According to rigid-ion Morse (force field), the (100) surface of BaMgO2 (space group P4/nmm) (11.8 Å film) has a surface energy σ of 1.1 J/m².
According to HISS, the (100) surface of CdHg4S2Se3 (space group Imm2) (6.4 Å film) (remark: doubtful: it includes the strain energy of another functional's geometry) has a surface energy σ of 0.3 J/m².
According to HISS, the (110) face of Ba<sub>2</sub>Cd (space group I4/mmm, tetragonal) (thickness t = 8.9 Å) (remark: doubtful: it includes the strain energy of another functional's geometry) has a surface energy σ of 0.4 J/m².
According to HSE06 hybrid DFT, the (11-20) face of ordered Sr<sub>0.5</sub>Ca<sub>0.5</sub>AuGa (space group P-3m1, trigonal) (thickness t = 6.8 Å) (remark: doubtful: it includes the strain energy of another functional's geometry) has a surface energy σ of 1.0 J/m².
According to HSE06 hybrid DFT, the (110) face of Ti<sub>4</sub>VPd<sub>3</sub> (space group P4/mmm, tetragonal) (thickness t = 8.1 Å) (remark: doubtful: it includes the strain energy of another functional's geometry) has a surface energy σ of 2.0 J/m².
At the PET-OMat-S+D3(BJ) (machine-learned potential) level, the (100) face of Cs<sub>2</sub>CdAsH (space group P2<sub>1</sub>/m, monoclinic) (thickness t = 14.5 Å) shows a surface energy σ of 0.2 J/m².
According to r2SCAN+rVV10, the (001) face of Ni<sub>8</sub>SnAs<sub>2</sub> (space group P-1, triclinic) (thickness t = 12.0 Å) (remark: doubtful: it includes the strain energy of another functional's geometry) has a surface energy σ of 1.9 J/m².
At the SevenNet-0 (machine-learned potential) level, the (010) surface of Ca2CdSb2 (space group Pnma) (6.9 Å film) shows a surface energy σ of 0.6 J/m².
At the PET-MAD-S 1.6 (machine-learned potential) level, the (11-20) face of ordered Cs<sub>0.5</sub>Rb<sub>0.5</sub>CdP (space group P-3m1, trigonal) (thickness t = 4.4 Å) shows a surface energy σ of 0.4 J/m².
At the HSEsol level, the (10-10) face of Mg<sub>2</sub>Ni<sub>3</sub>As (space group P6<sub>3</sub>/mmc, hexagonal) (thickness t = 8.6 Å) (remark: doubtful: it includes the strain energy of another functional's geometry) shows a surface energy σ of 1.6 J/m².
According to PET-OMat-S (machine-learned potential), the (11-20) face of LaNiGe (space group P6<sub>3</sub>/mmc, hexagonal) (thickness t = 6.2 Å) has a surface energy σ of 1.2 J/m².
According to DFT-LDA, the (101) face of Cs<sub>2</sub>VCl<sub>4</sub>Br<sub>2</sub> (space group I4/mmm, tetragonal) (thickness t = 11.9 Å) (remark: doubtful: it includes the strain energy of another functional's geometry) has a surface energy σ of 0.1 J/m².
At the DFT (PBEsol) level, the (010) surface of In4NP2As (space group Cm) (10.1 Å film) shows a surface energy σ of 0.6 J/m².
According to HISS, the (100) face of Au<sub>3</sub>SnSb<sub>2</sub> (space group I4/mmm, tetragonal) (thickness t = 6.0 Å) (remark: doubtful: it includes the strain energy of another functional's geometry) has a surface energy σ of 0.6 J/m².
According to HSE06 hybrid DFT, the (110) face of V<sub>3</sub>CoNi<sub>2</sub> (space group P4/mmm, tetragonal) (thickness t = 7.1 Å) (remark: doubtful: it includes the strain energy of another functional's geometry) has a surface energy σ of 2.9 J/m².
According to DFT-LDA, the (0001) face of Bi<sub>2</sub>S<sub>3</sub> (bismuth sulfide) (space group R-3c, rhombohedral) (thickness t = 6.2 Å) has a surface energy σ of 0.5 J/m².